First-principles data

Within r2SCAN, YTaGe [No. 139] is found to have a density of states within about 0.4 eV of the Fermi level of 0.809 states/eV per atom.
Within r²SCAN+rVV10, ordered La2Ni3PtSi0.5Ge3.5 [No. 121] is found to have a density of states within about 0.4 eV of the Fermi level of 0.565 states/eV per atom and an energy of mixing from La2Ni3PtGe4 and La2Ni3PtSi4 in the P-4m2 structure of 2.698 meV/atom.
Cl substituting for S (next to 1 Mo and 2 Ti) in TiMo3S2Se6 [Cm] (1 in 4) was studied in GFN1-xTB (tight binding) (remark: doubtful: it relaxed to a cell whose proportions differ from the given one's by over 8%), where its density of states within about 0.4 eV of the Fermi level equals 0.427 states/eV per atom.
Within PBEsol, TaFe4Al3 [P4/mmm] is found to have a density of states within about 0.4 eV of the Fermi level of 0.788 states/eV per atom, a spin polarisation near the Fermi level of -45.59 % and a largest spin moment on one atom of 0.750 μB.
A Nb-on-Hf substitution (site 1 of 3) in ScHf5C6 [No. 12] (on 1 of 20 sublattice sites) was studied in PBEsol, where its density of states within about 0.4 eV of the Fermi level equals 0.204 states/eV per atom.
S substituting for P in In3PSb2 [P-3m1] (1 in 4) was studied in HISS, where its density of states within about 0.4 eV of the Fermi level equals 0.376 states/eV per atom.
A Ga-on-Cu substitution in β-PdCu (with 6.25% gallium) was studied in HLE17, where its density of states within about 0.4 eV of the Fermi level equals 0.221 states/eV per atom.
A neutral Ag vacancy (site 2 of 7) in AuAg12Sn3 [No. 38] (32-atom supercell) was studied in r2SCAN, where its density of states within about 0.4 eV of the Fermi level equals 0.292 states/eV per atom.
Within r2SCAN, Tl substituting for Al in Ni4AlGe [Pmc21] (1 in 4) is found to have a density of states within about 0.4 eV of the Fermi level of 0.532 states/eV per atom.
Neutral interstitial Y in YScSe2 [No. 123] (32-atom supercell) was studied in HLE17 (remark: doubtful: a label or description may not fit the structure that was computed), where its density of states within about 0.4 eV of the Fermi level equals 0.612 states/eV per atom.
Within N12, a neutral P-on-Cu antisite in La3Cu4P4O2 [No. 139] (26-atom supercell) is found to have a density of states within about 0.4 eV of the Fermi level of 0.205 states/eV per atom.
Within r2SCAN, Hf2ZrTi3Sn3 [No. 38] is found to have a density of states within about 0.4 eV of the Fermi level of 0.642 states/eV per atom and an energy of mixing from ZrTiSn and HfTiSn in the P-62m structure of 0.335 meV/atom.
Within HSE06, Zn substituting for Ni in HfNiSi2 [P4/nmm] (1 in 8) is found to have a density of states within about 0.4 eV of the Fermi level of 0.411 states/eV per atom.
A neutral K vacancy in K2HfTaO6 [No. 225] (40-atom supercell) was studied in r²SCAN+D3(BJ)-ATM, where its density of states within about 0.4 eV of the Fermi level equals 0.567 states/eV per atom.
Within mBEEF, a vanadium-on-Ta substitution in Ta2RhC [No. 166] (on 1 of 14 sublattice sites) is found to have a density of states within about 0.4 eV of the Fermi level of 0.555 states/eV per atom.
TaRhZn2 [No. 35] was studied in TM, where its density of states within about 0.4 eV of the Fermi level equals 0.454 states/eV per atom.
Within TASK, a Hf-on-Ta substitution in 2H-TaS2 (on 1 of 8 sublattice sites) (remark: doubtful: the cells may differ in a second way, such as a distortion that only some of them made, so their differences needn't come from the stated change) is found to have a density of states within about 0.4 eV of the Fermi level of 0.446 states/eV per atom.
A neutral Si vacancy (next to 4 Si, 2 Ti and 2 Zr) in ordered Zr0.5Ti0.5CuSi2 [No. 99] (32-atom supercell) was studied in MS-B86bl, where its density of states within about 0.4 eV of the Fermi level equals 0.426 states/eV per atom.
Within r2SCAN, a Se-on-N substitution (site 1 of 3) in ScHf5N5 [No. 2] (on 1 of 15 sublattice sites) is found to have a density of states within about 0.4 eV of the Fermi level of 0.321 states/eV per atom.
Within HISS, a Sn-on-Si substitution in HfNi2Si2 [No. 139] (on 1 of 10 sublattice sites) is found to have a density of states within about 0.4 eV of the Fermi level of 0.327 states/eV per atom.
Within HSE06, Nb11ReAl4 [Cc] (far pair) is found to have a density of states within about 0.4 eV of the Fermi level of 0.869 states/eV per atom.
Within r²SCAN+SOC, a neutral Sr-on-Y antisite (site 1 of 3) in SrY3Zn4 [P4/mmm] (32-atom cell) is found to have a density of states within about 0.4 eV of the Fermi level of 0.683 states/eV per atom.
A Re-on-Al substitution in L21 TiCo2Al (on 1 of 8 sublattice sites) was studied in MVS, where its density of states within about 0.4 eV of the Fermi level equals 0.415 states/eV per atom, its spin polarisation near the Fermi level equals 55.52 %, its net spin moment of the cell equals 12.01 μB and its largest spin moment on one atom equals 1.208 μB.
Within AM05, a Sb-on-Ti substitution in FeB-type TiSi [No. 62] (on 1 of 16 sublattice sites) is found to have a density of states within about 0.4 eV of the Fermi level of 0.488 states/eV per atom.
Within rSCAN, a neutral Ti vacancy in TiRuSi [No. 62] (24-atom supercell) (remark: doubtful: the average over energy may be far from the value at the Fermi level itself, and can even change the other way) is found to have a density of states within about 0.4 eV of the Fermi level of 0.578 states/eV per atom.
ZrNbTa2SiGe [No. 44] was studied in r2SCAN, where its density of states within about 0.4 eV of the Fermi level equals 0.407 states/eV per atom and its energy of mixing from ZrNbTa2Ge2 and ZrNbTa2Si2 in the P4mm structure equals 0.636 meV/atom.
Within r²SCAN+D3(BJ), neutral interstitial Sn in Hf2TaSn2Se10 [No. 12] (45-atom supercell) (remark: doubtful: the cells may differ in a second way, such as a distortion that only some of them made, so their differences needn't come from the stated change) is found to have a density of states within about 0.4 eV of the Fermi level of 0.213 states/eV per atom.
Within PBEsol, Hf3Rh2NiGa3 [No. 157] is found to have a density of states within about 0.4 eV of the Fermi level of 0.501 states/eV per atom.
Ti4C3N [No. 221] was studied in PBEsol, where its density of states within about 0.4 eV of the Fermi level equals 0.246 states/eV per atom.
A Cu-on-Ni substitution in LaNi2Al5 [No. 71] (on 1 of 8 sublattice sites) was studied in r²SCAN+rVV10, where its density of states within about 0.4 eV of the Fermi level equals 0.318 states/eV per atom.
Cd substituting for Co in Heusler NbCo2Al [Fm-3m] (6.25% Cd) was studied in PBEsol, where its density of states within about 0.4 eV of the Fermi level equals 0.562 states/eV per atom, its spin polarisation near the Fermi level equals -3.84 %, its net spin moment of the cell equals 14.68 μB and its largest spin moment on one atom equals 1.060 μB.
Ni6ZnGa8 [R-3] was studied in HSE06, where its density of states within about 0.4 eV of the Fermi level equals 0.230 states/eV per atom.